DFT results

## Co2CrS6 [Pnnm]
PBE results
net moment: 0.00 μB/atom

## MoReN [P6_3mc]
r2SCAN results
bulk modulus: 379 GPa

## KCr3As3 [P2_1/m], spin-unpolarized
r2SCAN results
volume: 21.2 Å³/atom

## WO2I2 [C2/c]
HSE06+D3 results
volume: 24.1 Å³/atom

## Fe3PtN [Pm-3m]
PBEsol results
density: 11.42 g/cm³
states at Fermi level: 0.80 per eV per atom

## Ni2Se3 [Cmc21]
r2SCAN results
energy of formation: -0.28 eV/atom

## PbBiO2I [Pnma]
HSE06 results
theoretical band gap: 2.84 eV
measured: PbBiO2I (I4/mmm): band gap = 1.9 eV

## NaCaSb [P6_3/mmc]
r²SCAN+rVV10 results
density: 3.67 g/cm³
energy above competing phases: 14 meV/atom
cohesive energy: 2.99 eV/atom

## KEuGeS4 [P2_1]
r²SCAN+rVV10 results
remark: the magnetic order is undecided
largest atomic moment: 6.35 μB
magnetisation: 0.39 T
size of the spin polarisation at Fermi level: 95 %
lead of parallel spins over the best other order: 1 meV per magnetic atom

## PbBiFeSe4 [Imm2]
r2SCAN results
largest atomic moment: 3.50 μB
magnetisation: 0.00 T
lead of parallel spins over the best other order: -366 meV per magnetic atom

## LiCaAl [Imma]
r2SCAN results
theoretical band gap: 0.00 eV

## FeHf(BO3)2 [P-1]
PBE results
net moment: 0.00 μB/atom

## double perovskite Sr2FeSbO6 [P2_1/c]
r²SCAN+U results
energy above competing phases: -41 meV/atom

## LaPO4 [I4_1/amd]
r²SCAN, averaged at 300 K results
mean hole mass: 3.65 mₑ

## MgTeO3 [P6322]
r²SCAN+rVV10 results
energy of formation: -1.94 eV/atom

## LiVTc2O6 [R3]
r²SCAN+U results
net moment: 0.20 μB/atom